Calculated properties

We ran r2SCAN+rVV10 on an O atom (in C3H9O4Si; bonded to O and C) of the adsorbed product of the step O-SiHMe(OEt)* + O3 → O-SiH(OEt)(OOOMe)* (earlier: SiHMe(OEt)2 binds at O-H and loses OEt as EtOH) on silanol-terminated SiO<sub>2</sub> (α-cristobalite, (101) face) with 4.9 single ≡Si–OH sites per nm² (coverage 0.61 per nm²) (remark: the product may have lower forms) and found that its bond length O-O is 1.40 Å, its bond length O-C is 1.43 Å and its height above the adsorbate-free surface's top heavy atom is 1.1 Å.